- intermetallic Ca$_{5}$Mg$_{4}$Y in P4/mmm, tetragonal, (110) surface plane, 5.5 Å thick film: GGA-PBEsol surface energy γ 0.6 J/m2
- titanium tantalum niobium nitride (TiTaNb$_{2}$N$_{4}$) in P4mm, tetragonal, (110) surface plane, 10.8 Å thick film: PET-OMat-S (machine-learned potential) surface energy γ 1.0 J/m2
- strontium titanium fluoride (SrTiF$_{6}$) in Fm$\bar{3}$m, cubic, (001) surface plane, 12.8 Å thick film: PET-MAD-S 1.6 (machine-learned potential) surface energy γ 0.3 J/m2
- hafnium gallium phosphide (Hf$_{6}$GaP$_{2}$) in P$\bar{6}$2m, hexagonal, (10$\bar{1}$0) surface plane, 18.5 Å thick film: r2SCAN+SOC (remark: doubtful: it includes the strain energy of another functional's geometry) surface energy γ 1.9 J/m2
- cesium platinum oxide (Cs$_{4}$PtO$_{4}$) in C2/m, monoclinic, (010) surface plane, 9.9 Å thick film: MACE-MPA-0 (machine-learned potential) surface energy γ 0.4 J/m2
- SnHg3Se4 in Pmn21, (010) surface, 15.0 Å film: SCAN+rVV10 (remark: doubtful: it includes the strain energy of another functional's geometry) surface energy γ 0.2 J/m2
- intermetallic MgZrPdAg in F$\bar{4}$3m, cubic, (110) surface plane, 4.6 Å thick film: r2SCAN meta-GGA surface energy γ 1.3 J/m2
- Cu2O in Pn-3m, (311) surface, 5.1 Å film: vdW-DF2 (remark: doubtful: it includes the strain energy of another functional's geometry) surface energy γ 0.6 J/m2
- intermetallic BaRhIn$_{2}$ in Cmcm, orthorhombic, (001) surface plane, 16.0 Å thick film: GGA-PBEsol surface energy γ 0.9 J/m2
- yttrium lutetium oxide (YLuO$_{3}$) in R3c, rhombohedral, (11$\bar{2}$0) surface plane, 5.7 Å thick film: SevenNet-0+D3(BJ) (machine-learned potential) surface energy γ 1.4 J/m2
- intermetallic Mo$_{6}$Ag in Fmmm, orthorhombic, (010) surface plane, 8.8 Å thick film: BEEF-vdW (remark: doubtful: it includes the strain energy of another functional's geometry) surface energy γ 2.4 J/m2
- Co5NiGa6 in Cmmm, (010) surface, 6.0 Å film: PET-OMat-S (machine-learned potential) surface energy γ 1.3 J/m2